{"formula": "hydroxylated alpha-phase Al2O3 (0001) with 15.3 × 10¹⁴ bridging OH groups per cm²", "case": "C atom (in a molecule with no bond to the surface; bonded to H, 2 C and Ru; one of 10 alike) of intact adsorbed RuCp2, coverage 0.73 per nm²", "xc": "PBEsol ΔSCF on r²SCAN+rVV10 geometries", "remark": "not checked against measurements", "core-level C 1s binding-energy shift (relative to C bonded to H, 2 C and Ru in gaseous RuCp2) [eV]": -0.90}
{"formula": "cubic AlMo3", "sg": "#223", "case": "In diffusing by the vacancy mechanism, on Mo's site, paired with a vacancy of Mo", "xc": "DFT (r2SCAN)", "QB(In, TS) from Bader charge analysis [e]": -0.35, "magnetic moment of In at the transition state [μB]": 0, "defect relaxation volume in the saddle-point configuration [Å3]": 5.6, "minimum In-Mo distance at the transition state [angstrom]": 2.67, "minimum In-Al distance at the transition state [angstrom]": 2.73}
{"formula": "interstitial Ni in a-SiCN:H with 39 at.% H", "case": "charge 0, mean over cells", "xc": "r²SCAN+rVV10 on r²SCAN geometries", "remark": "not checked against measurements; the glass is a bond-switching model", "migration barrier over 10 Å from the lowest-energy site [eV]": 1.80}
{"formula": "amorphous indium-zinc oxide (2:1 In:Zn)", "case": "In atom (bonded to 6 O; 2.90 Å from the defect) at interstitial H (charge +1; as a hydroxyl; nearest metals In at 2.6 Å, In at 2.7 Å, In at 2.7 Å, Zn at 2.8 Å and In at 2.9 Å)", "xc": "DFT (r2SCAN)", "remark": "such values missed their lab check, which had only other elements; a learned potential made the glass; includes a lasting rearrangement of the glass", "quadrupole coupling constant C_Q of ¹¹⁵In [MHz]": -84, "ηQ": 0.49}
{"formula": "amorphous In-Ga-Zn oxide (In:Ga:Zn = 4:2:3)", "case": "O vacancy holding one H (charge 0; as H on metal; the missing O was bonded to 3 In; nearest metals In at 2.0 Å, In at 2.0 Å, In at 2.3 Å, Zn at 2.8 Å and Zn at 3.0 Å)", "xc": "LAK on r²SCAN geometries", "remark": "not checked against measurements; a learned potential made the glass; it may ionize in a larger cell; this form is never the stable one in HSE06", "rms EPR linewidth ΔB_rms (whole pattern, In, Ga and H hyperfine structure) [mT]": 31.6, "standard deviation of the complete electron paramagnetic resonance line shape from hyperfine coupling to all indium, gallium and hydrogen nuclei but the single largest contributor [mT]": 20.2, "spin PR (fraction of the ~170-atom supercell)": 0.048}
{"formula": "wz-Al0.75Sc0.25N containing substitutional C and O at anion-site fractions of 4.17% and 4.17%, respectively", "case": "stress-free, one quasi-random Al36Sc12C2N44O2 cell, uniform polarization reversal through the layered hexagonal structure", "xc": "HSE06 on r²SCAN+rVV10 geometries", "remark": "not checked against measurements", "switching barrier Eb [meV per formula unit]": 112.0}
{"formula": "amorphous In2O3", "case": "O atom (of a hydroxyl; neighbours In at 2.19 Å (which has 5 O), In at 2.31 Å (6 O), In at 2.47 Å (5 O); H at 0.974 Å; 0.97 Å from the defect) at interstitial H (charge +1; as a hydroxyl; nearest metals In at 2.6 Å, In at 2.7 Å, In at 3.1 Å, In at 3.3 Å and In at 3.4 Å), 1 eV broadening, energy scale calibrated to ZnO's measured peak", "xc": "LAK with a full core hole on r²SCAN geometries", "remark": "such values missed their lab check; a learned potential made the glass; includes a lasting rearrangement of the glass", "E_onset (O K-edge, σ = 0.25 Mb) [eV]": 533.02, "E_centroid (O K-edge XAS, 528–548 eV) [eV]": 539.13, "energy position of peak 1 of 3 in the O K-edge X-ray absorption near-edge structure [eV]": 535.1, "position of the 2nd of 3 oxygen K-edge absorption peaks [eV]": 538.2, "O K-edge absorption peak energy (3rd of 3 peaks) [eV]": 543.6}
{"formula": "reaction of adsorbed SiH4 with adsorbed Cl to give adsorbed SiH3 and adsorbed HCl on Ir(111) pre-covered with 7.8 Cl atoms per nm²", "case": "1.03 nm² cell", "xc": "harmonic transition-state theory on r²SCAN+rVV10//rev-vdW-DF2", "remark": "the same calculation in rev-vdW-DF2 missed its lab check on clean surfaces' barriers; a pose with a barely broken bond is lower; an adsorbed state may be short-lived; only a state on top of the layer, and a chemisorbed one may have been missed; it may split as it lands; the search may have missed a lower arrangement of the layer; only an estimate, as no saddle converged", "log₁₀(k1/s⁻¹), forward step, per site with θ = 1 for each adsorbed reactant, T = 200 °C": 13.0, "log₁₀(k1/s⁻¹), forward step, per site with θ = 1 for each adsorbed reactant, T = 300 °C": 13.1, "log₁₀(k1/s⁻¹), forward step, per site with θ = 1 for each adsorbed reactant, T = 400 °C": 13.1}
{"formula": "adsorbed MoO2Cl2 on bare Ru(10-10)", "case": "coverage 1.09 per nm², intact", "xc": "r²SCAN+rVV10", "remark": "at best metastable, as a reacted form is lower in r2SCAN+rVV10", "surface distortion energy [eV]": 0.44, "molecular deformation energy on adsorption [eV]": 6.31, "interaction energy of the strained adsorbate and surface in the distortion/interaction analysis [eV]": -11.71, "dispersion component of the adsorption energy from the nonlocal correlation functional [eV]": -0.80, "change in zero-point energy upon adsorption [eV]": -0.02, "highest normal-mode wavenumber of the adsorbate in the harmonic approximation [cm-1]": 539}
{"formula": "adsorbed CH3C(CH3)NH on Hf/N-terminated HfN(100)", "xc": "r²SCAN+rVV10//rev-vdW-DF2", "remark": "the same calculation in rev-vdW-DF2 missed its lab check", "E_ads (negative if bound) [eV]": -2.24, "ΔEf (vs. CH4(g), NH3(g), H2(g)) [eV]": 1.28}
{"formula": "α-quartz SiO2(0001) with Si–O–Si bridges closing the surface and no hydroxyls", "case": "C atom (in C9H24HfN3; bonded to 2 H, N and C; one of 3 alike) of the adsorbed product of the step Hf(NEtMe)4 → Hf(NEtMe)3* + NEtMe*, coverage 0.70 per nm²", "xc": "HSE06 ΔSCF on r²SCAN+rVV10 geometries", "remark": "its lab check passed, but had no case like this; the product may have lower forms", "C 1s BE (vs. E_vac of the adsorbate-free surface, one-point calibration to experiment) [eV]": 291.00}
{"formula": "Al(CH3)2 adsorbed on the Br-precovered (8.6 nm⁻²), Al/Sc-terminated Al3Sc(111) surface", "case": "1.16 nm² cell", "xc": "rev-vdW-DF2", "remark": "this method missed its lab check on clean surfaces; the layer rearranges into a higher form than its reference, and a lower one may exist; an adsorbed state may be short-lived", "formation energy w.r.t. Al(s) + CH4(g) + H2(g) [eV]": 0.64}
{"formula": "exchange reaction SiH2I2(g) + AlI3(g) → SiHI3(g) + AlHI2(g)", "xc": "transition-state theory with Eckart tunneling on ωB97M-V//ωB97X-D3(BJ)", "remark": "not checked against measurements", "log10(k∞/cm³ molecule⁻¹ s⁻¹) at 100 °C": -26.4, "log10(k∞/cm³ molecule⁻¹ s⁻¹) at 200 °C": -24.3, "log10(k∞/cm³ molecule⁻¹ s⁻¹) at 300 °C": -22.9, "log10(k∞/cm³ molecule⁻¹ s⁻¹) at 400 °C": -22.0}
{"formula": "gaseous Ir(CO)(NH3)", "case": "name: ammine(carbonyl)iridium", "xc": "binary-encounter-Bethe (BEB) theory on G0W0 levels//ωB97X-D3(BJ)", "remark": "not checked against measurements", "σ_max (total electron-impact ionization) [Å²]": 15.2, "electron energy at the ionization cross section maximum [eV]": 71}
{"formula": "hexagonal molybdenum monophosphide", "sg": "#187", "case": "fluorine trapped by the phosphorus vacancy, F next to 6 Mo and 1 P", "xc": "PBEsol on rescaled r²SCAN geometries", "remark": "not checked against measurements", "interstitial F–vacancy binding energy without zero-point correction (positive = attractive) [eV]": 2.97, "vacancy trap binding energy for the fluorine interstitial (attraction positive, r2SCAN ZPVE included) [eV]": 3.01}
{"formula": "reaction Mo(PhMe)2* → Mo(cyclo[C(CH2)CHCHCHCHCH])(PhMe)* + H* on Mo(110) precovered with 9.1 H per nm²", "case": "1.75 nm² cell", "xc": "RPBE//rev-vdW-DF2", "remark": "any barrier to entering the layer is left out", "apparent activation barrier, referenced to the gas-phase reactant [eV]": 0.77}